1. Sb2 Se2 Sn1 Te2 (R3m), +3% uniaxial strain along [1-100]: rev-vdW-DF2 atomic volume 30 Å3/atom
2. NbC (Fm-3m), on the lattice of HfC: LAK calculated electronic band gap 0.0 eV; vs experiment: unstrained NbC (NaCl type, Fm-3m): band gap = 0 eV (a metal, no gap)
3. Al2 N4 Sc1 Y1 (Pmm2), -4.5% uniaxial strain along [100]: LDA direction-averaged hole mass mh (harmonic mean) 0.419 m_0, strain energy Es 32.19 meV per atom, axial stress under uniaxial loading (tensile positive) -22.46 GPa
4. CoNiTe2 (P-3m1), -2% uniaxial strain along [0001]: PBEsol (remark: without LO-TO splitting) highest-frequency Γ mode without LO–TO splitting 238 1/cm